With a mean-field microkinetic model on RPBE//rev-vdW-DF2 (worse than guessing on published processes), we obtain for W thermal ALD on W(110) with W(CO)₆ as the precursor and H₂O₂ as the co-reactant (doses: 10 Pa for 2 s then 100 Pa for 10 s, with 5 s purges) (remark: this model missed its lab check; the model has no sink for the precursor's carbon, so any that stays limits growth; saturation is unsure, as dense layers rebuild the surface; no growth of W, with solid WO3 favoured; that may be false, as this functional puts deposition too far uphill) a net W GPC at 100 °C of 0.00 atoms/nm² and a net W GPC at 400 °C of 0.00 atoms/nm².
Calculations on thermal atomic layer deposition of WSi₂ from W(CO)₆, followed by SiCl₄ and then H₂, on the Si-terminated (112) surface of tetragonal WSi₂ (doses: 10 Pa for 2 s then 100 Pa for 10 s then 100 Pa for 10 s, with 5 s purges) with a mean-field microkinetic model on optB88-vdW//rev-vdW-DF2 (worse than guessing on published processes) (remark: this model missed its lab check; growth from the precursor alone may be false; the model has no sink for the precursor's carbon, so any that stays limits growth; unlimited, CVD-like growth from an endless supply of gas, off the film's composition; not yet steady) yield a net W GPC at 400 °C of 16 atoms/nm².